Calculated properties

[r2SCAN] Li4FeSbPo2O12 [P1, No. 1]: volume per atom = 10.7 Å^3/atom